Simulation summary

Calculations on monoclinic Ni3Pt3Co2 in Pm with EAM (force field) yield a lowest optical phonon frequency at Γ (imaginary shown as negative) of 75.05 cm^-1.
Calculations on S in C2/c (at 4 GPa) with HSE06+D3 (remark: doubtful) yield a conduction-band effective mass of 0.79 m_e.
Calculations on Sc4RhAu2Ga in R-3m with r2SCAN yield an average volume per atom of 19 A^3/atom.
With LAK, we obtain for rhombohedral GeSc2Se2Te2 in R-3m a density of electronic states g(E) within roughly 0.2 eV on either side of the Fermi level of 0.639 states/eV per atom.
Calculations on Pb5S2SeTe2 in I4mm with MACE-MPA-0 (machine-learned potential) yield an average volume per atom of 32 A^3/atom.
With GW (G0W0@r2SCAN), we obtain for Ca3Cu2Cd2P4 in P-3m1 a calculated bandgap of 1.0 eV.
Calculations on rhombohedral HgK4P2 in R-3m with HSE06@PBE yield a calculated bandgap of 1.6 eV.
Calculations on NbBi6O12 in R-3 with r2SCAN yield an a of 10.30 Å, a unit-cell parameter c of 9.464 Å, a ρ_calc of 8.819 g/cm3 and a mean nearest-neighbor separation of 2.119 Å.
Calculations on triclinic silica in P1 with PBEsol (remark: doubtful: it relaxed to a cell whose proportions differ from the given one's by over 8%) yield a harmonic average of the effective mass of holes over crystal directions of 4.644 m_e.
Calculations on rhombohedral LaH2Br in R-3m with PBEsol+D3(BJ) yield a harmonic average of the effective mass of holes over crystal directions of 0.413 m_e, a Hill-averaged shear modulus GH of 27.61 GPa, a Young's modulus (Voigt–Reuss–Hill average) of 68.44 GPa, an elastic stiffness c11 of 116.6 GPa and an elastic stiffness c12 of 33.57 GPa.
Calculations on BaSiO3 in P212121 (at 6 GPa) with r2SCAN yield a maximum distance from Ba to its first-shell neighbors of 3.051 Å and a relative volume change of -8.446 %.
Calculations on RbTlHg2Sb2 in P-3m1 with HSE06 yield a formation enthalpy of -0.2 eV/atom.
With LDA, we obtain for FeSi2 in C2/m a density of electronic states g(E) within roughly 0.2 eV on either side of the Fermi level of 0.439 states/eV per atom and an energy relative to the Cmce phase of 84.24 meV per atom.
With PBEsol, we obtain for SnPtO4 in P2/m a vt (polycrystal) of 3.139 km s⁻¹ and a Debye temperature from elastic wave velocities of 462.9 K.
Calculations on orthorhombic Ag2BaSiO3Se in Cmm2 (-2% biaxial strain in the (100) plane) with revPBE0 yield a calculated Eg (direct) of 2.626 eV.
With GLLB-SC, we obtain for rhombohedral CuScS2 in R-3m a conduction-band effective mass of 0.73 m_e.
Calculations on triclinic C10H12N2O4 in P-1 with rVV10 yield a formation enthalpy of -0.4 eV/atom.
Calculations on orthorhombic TiTe5 in Cmmm with r2SCAN yield a formation enthalpy of -0.2 eV/atom.
With r2SCAN, we obtain for rhombohedral BeCd7SeTe7 in R3m a calculated Eg (direct) of 0.826 eV.
With mBJ, we obtain for SrMg2P2O8 in R-3 (on the lattice of SrMg2As2O8) a calculated Eg (direct) of 7.338 eV.
Calculations on rhombohedral Ni3Te4 in R-3m with r2SCAN yield a density of electronic states g(E) within roughly 0.2 eV on either side of the Fermi level of 0.691 states/eV per atom.
With r2SCAN, we obtain for tetragonal SnPd5Re in P4/mmm (remark: doubtful: the cells may be in different spin or electronic states, so their differences needn't come from the stated change) an a of 3.889 Å.
With r2SCAN+D3(BJ), we obtain for triclinic CuS2C2O6Cl6 in P-1 a density of electronic states g(E) within roughly 0.4 eV on either side of the Fermi level of 0.246 states/eV per atom.
With vdW-DF3-opt1, we obtain for Y2Ag5Si2 in P4/mmm a density of electronic states g(E) within roughly 0.2 eV on either side of the Fermi level of 0.512 states/eV per atom.
Calculations on tetragonal NiCo2Fe5 in I4/mmm with PBEsol yield an a of 5.612 Å, a unit-cell parameter c of 5.603 Å, a ρ_calc of 8.577 g/cm3 and a mean nearest-neighbor separation of 2.429 Å.
With LDA, we obtain for rhombohedral ordered In0.25Al0.75As0.25Sb0.75 in R3m a calculated Eg (direct) of 0.430 eV.
Calculations on tetragonal GaNiMg in I4mm with PET-OMat-S (machine-learned potential) (remark: without LO-TO splitting) yield an ω_max(Γ) of 287 cm^-1.
Calculations on trigonal TePCl in P3m1 with MACE-MPA-0+D3(BJ) (machine-learned potential) yield a lowest optical phonon frequency at Γ (imaginary shown as negative) of -33.54 cm^-1.
With HSE06, we obtain for LuSF in R-3m (+3.38% shear strain between [0001] and [11-20]) (remark: doubtful) a conduction-band effective mass of 0.53 m_e.
Calculations on monoclinic Mo3TaSe6Te2 in Cm (+2% uniaxial strain along [100]) with r2SCAN+D3(BJ) yield an average volume per atom of 22 A^3/atom.
With HSE06, we obtain for tetragonal In5CdLa in P4/mmm a K0 of 47 GPa.
Calculations on trigonal Sn3S3Se2Te in P3m1 (+1.6% biaxial strain in the (0001) plane) with M06-SX yield a calculated bandgap of 0.0 eV.